Within r²SCAN, orthorhombic Sc11Fe4In9 (Cmmm) is found to have a mean Sc Bader volume of 12.6 Å3, a mean Fe Bader volume of 21.3 Å3 and a mean In Bader volume of 29.4 Å3.
Rb4U5O16Cl2 (P21/c) was studied in r²SCAN, where its mean Rb Bader volume equals 26.2 Å3, its mean U Bader volume equals 14.8 Å3, its mean O Bader volume equals 16.1 Å3 and its mean Cl Bader volume equals 33.9 Å3.
Within r²SCAN, monoclinic Ta2Rh4Zn3 (C2/m) is found to have a mean Ta Bader volume of 13.1 Å3, a mean Rh Bader volume of 17.1 Å3 and a mean Zn Bader volume of 11.9 Å3.
rhombohedral Rb4CdCl6 (R-3c) was studied in r2SCAN+rVV10, where its mean Rb Bader volume equals 27.5 Å3, its mean Cd Bader volume equals 15.8 Å3 and its mean Cl Bader volume equals 33.7 Å3.
tetragonal Sc2ZrRu5Si2 (P4/mbm) was studied in r²SCAN, where its mean Sc Bader volume equals 10.7 Å3, its mean Zr Bader volume equals 12.8 Å3, its mean Ru Bader volume equals 20.4 Å3 and its mean Si Bader volume equals 10.1 Å3.
triclinic Ag2Cu2Cl7 (P-1) was studied in r2SCAN+U+rVV10, where its mean Ag Bader volume equals 18.8 Å3, its mean Cu Bader volume equals 11.9 Å3 and its mean Cl Bader volume equals 27.8 Å3.
triclinic SrRuF6 (P-1) was studied in r²SCAN, where its mean Sr Bader volume equals 16.6 Å3, its mean Ru Bader volume equals 10.4 Å3 and its mean F Bader volume equals 12.6 Å3.
monoclinic K2PbMgCl6 (P21/c) was studied in r2SCAN+rVV10, where its mean K Bader volume equals 21.1 Å3, its mean Pb Bader volume equals 23.6 Å3, its mean Mg Bader volume equals 5.6 Å3 and its mean Cl Bader volume equals 33.3 Å3.
ScMg2 (I4/mmm) was studied in r²SCAN, where its mean Sc Bader volume equals 18.9 Å3 and its mean Mg Bader volume equals 25.1 Å3.
triclinic Cd6Si6O17(OH)2 (P-1) was studied in r²SCAN, where its mean Cd Bader volume equals 15.2 Å3, its mean H Bader volume equals 2.8 Å3, its mean Si Bader volume equals 2.8 Å3 and its mean O Bader volume equals 16.2 Å3.
CsKAuF6 (Cm) was studied in r²SCAN, where its mean Cs Bader volume equals 31.0 Å3, its mean K Bader volume equals 21.1 Å3, its mean Au Bader volume equals 13.2 Å3 and its mean F Bader volume equals 15.4 Å3.
Within r2SCAN+rVV10, trigonal WMo2Se4S2 (P3m1) is found to have a mean W Bader volume of 13.2 Å3, a mean Mo Bader volume of 13.6 Å3, a mean Se Bader volume of 24.2 Å3 and a mean S Bader volume of 23.0 Å3.
orthorhombic C14H8N2O8 (Aea2) was studied in r2SCAN+rVV10, where its mean C Bader volume equals 8.4 Å3, its mean H Bader volume equals 3.5 Å3, its mean O Bader volume equals 16.8 Å3 and its mean N Bader volume equals 14.5 Å3.
Within r2SCAN+U, trigonal SrFeIrO6 (P312) is found to have a mean Sr Bader volume of 17.6 Å3, a mean Fe Bader volume of 7.0 Å3, a mean Ir Bader volume of 10.6 Å3 and a mean O Bader volume of 14.5 Å3.
Within r²SCAN, cubic Pr3Os4Ge13 (Pm-3n) is found to have a mean Pr Bader volume of 19.4 Å3, a mean Os Bader volume of 20.4 Å3 and a mean Ge Bader volume of 18.7 Å3.
Within r2SCAN+rVV10, orthorhombic Sr4Bi2S (Cmce) is found to have a mean Sr Bader volume of 22.8 Å3, a mean Bi Bader volume of 69.5 Å3 and a mean S Bader volume of 32.2 Å3.
Within r2SCAN+rVV10, BiIn3S4 (Cc) is found to have a mean Bi Bader volume of 31.2 Å3, a mean In Bader volume of 20.1 Å3 and a mean S Bader volume of 27.9 Å3.
tetragonal RbGaTe2 (I4/mcm) was studied in r2SCAN+rVV10, where its mean Rb Bader volume equals 26.6 Å3, its mean Ga Bader volume equals 17.7 Å3 and its mean Te Bader volume equals 45.0 Å3.
Within r²SCAN, tetragonal La2Ag4Zn3Al (P-4m2) is found to have a mean La Bader volume of 23.8 Å3, a mean Ag Bader volume of 24.3 Å3, a mean Zn Bader volume of 17.4 Å3 and a mean Al Bader volume of 13.7 Å3.
Mg2Pd4Pt3 (C2/m) was studied in r²SCAN, where its mean Mg Bader volume equals 5.2 Å3, its mean Pd Bader volume equals 17.1 Å3 and its mean Pt Bader volume equals 19.5 Å3.
Within r²SCAN, hexagonal TmCuAl (P-62m) is found to have a mean Tm Bader volume of 16.0 Å3, a mean Cu Bader volume of 23.1 Å3 and a mean Al Bader volume of 15.5 Å3.
Ca2La3Ge3 (P63/mcm) was studied in r²SCAN, where its mean Ca Bader volume equals 15.3 Å3, its mean La Bader volume equals 28.3 Å3 and its mean Ge Bader volume equals 39.5 Å3.
Within r2SCAN+rVV10, orthorhombic BaZnGeSe4 (Ama2) is found to have a mean Ba Bader volume of 27.7 Å3, a mean Zn Bader volume of 14.3 Å3, a mean Ge Bader volume of 15.0 Å3 and a mean Se Bader volume of 34.8 Å3.
triclinic RaSr3Co4O12 (P1) was studied in r2SCAN+U, where its mean Ra Bader volume equals 24.3 Å3, its mean Sr Bader volume equals 16.9 Å3, its mean Co Bader volume equals 6.6 Å3 and its mean O Bader volume equals 12.8 Å3.
Sr2Pd3Sn4Bi (P-4m2) was studied in r²SCAN, where its mean Sr Bader volume equals 20.4 Å3, its mean Pd Bader volume equals 25.2 Å3, its mean Sn Bader volume equals 26.4 Å3 and its mean Bi Bader volume equals 30.3 Å3.
orthorhombic Ba2ZnGa5 (Cmcm) was studied in r²SCAN, where its mean Ba Bader volume equals 28.0 Å3, its mean Zn Bader volume equals 25.7 Å3 and its mean Ga Bader volume equals 24.3 Å3.
Within r²SCAN, Y3Co2Pt (P4/mmm) is found to have a mean Y Bader volume of 15.4 Å3, a mean Pt Bader volume of 27.6 Å3 and a mean Co Bader volume of 23.4 Å3.
hexagonal La2Ru12Si7 (P-6) was studied in r²SCAN, where its mean La Bader volume equals 19.3 Å3, its mean Ru Bader volume equals 16.8 Å3 and its mean Si Bader volume equals 11.2 Å3.
tetragonal BaCa2Ti2H14 (I4/mmm) was studied in r²SCAN, where its mean Ba Bader volume equals 24.9 Å3, its mean Ca Bader volume equals 12.8 Å3, its mean Ti Bader volume equals 8.5 Å3 and its mean H Bader volume equals 8.3 Å3.
tetragonal SrY4Ag5 (P4/mmm) was studied in r²SCAN, where its mean Sr Bader volume equals 21.1 Å3, its mean Y Bader volume equals 17.3 Å3 and its mean Ag Bader volume equals 31.6 Å3.
Within r²SCAN, Ti5Ir3 (P63/mcm) is found to have a mean Ti Bader volume of 10.6 Å3 and a mean Ir Bader volume of 24.5 Å3.
Within r²SCAN, cubic AuZnIn (F-43m) is found to have a mean Au Bader volume of 25.7 Å3, a mean Zn Bader volume of 16.2 Å3 and a mean In Bader volume of 20.6 Å3.